formula	space group	case	functional	result
HfPtSi	Pnma	Bi substituting for Si, 1 in 8	hybrid DFT (HSE06)	calculated gap between filled and empty levels 0.000 eV
tetragonal Fr2MnCl4	I4/mmm	O replacing Cl (next to 2 Mn), on 1 of 16 sublattice sites	DFT-PBEsol	calculated widest gap near the Fermi level 0.960 eV; calculated gap between filled and empty levels 0.960 eV
tetragonal Fe2Co3Pt5 (110)	P4/mmm	3.8 Å thick film	DFT-PBEsol	density of states within about 0.2 eV of the Fermi level 1.161 states/eV per atom; spin polarisation near the Fermi level -64.56 %; largest spin moment on one atom 3.162 μB
MgZrRhAl	F-43m	Si substituting for Al, 1 in 8	DFT-PBEsol	substitution energy 0.54 eV
Zn2SnGeP4	I-4	Cu substituting for Zn (site 2 of 2), 10% Cu	hybrid DFT (HSE06)	calculated widest gap near the Fermi level 1.675 eV; calculated gap between filled and empty levels 0.000 eV
Ca2Pd3Ga	R-3m	Ta substituting for Ca, 25% Ta	vdW-DF3-opt1	density of states within about 0.4 eV of the Fermi level 0.672 states/eV per atom
rhombohedral HfZn3Ga3	R-3m	Cd replacing Ga, on 1 of 12 sublattice sites	DFT-PBEsol	substitution energy 0.83 eV
orthorhombic RuNiCu	Imm2	-	MACE-MPA-0 (machine-learned potential)	lowest optical phonon at the zone centre (negative if imaginary) 147.8 cm⁻¹